DFT-PBEsol predicts that Cs4H4SeS3 (space group Cm) has a mean clamped-ion dielectric constant of 3.036 and an orientationally averaged refractive index in the long-wavelength limit of 1.742.
DFT-r2SCAN predicts that BeCdSe2 (space group C2) has a mean clamped-ion dielectric constant of 6.138 and an orientationally averaged refractive index in the long-wavelength limit of 2.478.
DFT-PBEsol gives RbMgH2F (space group P4/mmm) a mean clamped-ion dielectric constant of 3.120, an orientationally averaged refractive index in the long-wavelength limit of 1.766 and an extraordinary minus ordinary refractive index of -0.098.
DFT-PBEsol predicts that ScIn2AuO6 (space group P-1) has a mean clamped-ion dielectric constant of 5.998 and an orientationally averaged refractive index in the long-wavelength limit of 2.449.
DFT-r2SCAN gives BaSnF6 (space group Fm-3m) a mean clamped-ion dielectric constant of 1.791, an orientationally averaged refractive index in the long-wavelength limit of 1.338 and an extraordinary minus ordinary refractive index of 0.000.
DFT (LDA) predicts that Si7C5 (space group P31m) has a mean clamped-ion dielectric constant of 9.119 and an orientationally averaged refractive index in the long-wavelength limit of 3.020.
DFT-PBEsol gives Cu6TaVTe8 (space group P-4m2) (remark: doubtful) a mean clamped-ion dielectric constant of 11.24, an average κL at 300 K of 4.673 W/(m K), a κ_lat ⊥ c at 300 K of 4.663 W/(m K), a lattice thermal conductivity κL along c at 300 K of 4.692 W/(m K), an average lattice thermal conductivity of the isotopically pure crystal at 300 K of 4.736 W/(m K) and an orientationally averaged refractive index in the long-wavelength limit of 3.353.
r2SCAN+D3(BJ) gives TlIn3H4S4 (space group P1) a mean clamped-ion dielectric constant of 4.800 and an orientationally averaged refractive index in the long-wavelength limit of 2.191.